Simulation summary

When interstitial H in NiGeSb in P21/c is calculated with r2SCAN meta-GGA, the Eb of one added H atom is -0.67 eV, the volume change on inserting one H atom is 7.2 Å³ and the net spin moment change of the simulation cell after inserting one hydrogen atom is 0.00 Bohr magnetons.